Computed values

## orthorhombic Ta<sub>3</sub>Ba<sub>2</sub>KO<sub>10</sub> (Amm2, No. 38)
r²SCAN+rVV10 results
ΔH<sub>f</sub>: -3.21 eV per atom

## cubic CrYF<sub>6</sub> (Fm-3m, No. 225)
the learned potential PET-OMATPES, at its own relaxed structure and not DFT's results
volume V from ML-potential-only geometry optimization: 16.87 Å^3/atom
formation energy ΔE<sub>f</sub> predicted by a machine-learned interatomic potential (MLIP) for its own relaxed structure: -3.761 eV per atom
energy relative to competing phases after MLIP-only relaxation: 59 meV/atom